First-principles data

- ZnGaSnP3 in No. 8: DD-r2SCANH with spin-orbit coupling difference between the lowest direct and fundamental band gaps (E_dir − Eg) in DD-r2SCANH 0.05 eV